[DD-r²SCAN] 4H-carborundum (No. 186), manganese replacing silicon, quasi-cubic Si site, spin moment 3 μB in charge state 0 and 4 μB in charge state -1 (remark: from an extrapolated curve; such barriers missed their lab check, and real ones can be far lower): classical thermal barrier for electron capture from the 1D configuration-coordinate model, starting charge state 0 = 1.33 eV, classical activation energy for hole capture at charge -1, from the CC diagram = 1.57 eV
[DD-r²SCAN] baddeleyite-type hafnium dioxide, oxygen vacancy adjacent to lanthanum replacing hafnium, O site, CN = 3 (Hf), d_avg = 2.08 Å, M = 1 μB (q = +2), 0 μB (q = +1) (remark: the host also self-traps holes; from an extrapolated curve; such barriers missed their lab check, and real ones can be far lower): classical activation energy for hole capture at charge +1, from the CC diagram = 0.07 eV, hole capture barrier from Marcus theory (initial charge state +1) = 0.08 eV